Calculated properties

monoclinic ZrO2 (P21/c), Cr on Zr's site, charge +1, spin 1/2, about C1 symmetry, nucleus: Zr with 7 O at 2.06 to 2.31 Å, 3.33 Å from the atom with the most spin | r²SCAN on HSE06 geometries (remark: hardly checked against measurements for such a metal; the isotropic part is numerically unsure by about 3 MHz; the isotropic part lacks core polarization; in a test radical the isotropic part was over 25% off the all-electron value) | isotropic ⁹¹Zr hyperfine coupling a: -9.06 MHz
HfZrO₄ (hafnium zirconium oxide) (Pc, No. 7), W–vacancy complex (W_Hf–Va_O), polar orthorhombic phase, Hf and Zr in alternate (001) planes, charge -1, spin 1/2, on the O site with 1 Hf and 2 Zr at a mean 2.11 Å, about C1 symmetry, nucleus: Zr with 6 O at 2.15 to 2.40 Å and 1 W at 2.81 Å, 2.81 Å from the atom with the most spin | PBEsol on HSE06 geometries (remark: hardly checked against measurements for such a metal; this charge is never the stable one; the ground state is unsure; the isotropic part is numerically unsure by about 3 MHz; the isotropic part lacks core polarization) | isotropic ⁹¹Zr hyperfine coupling a: 17.2 MHz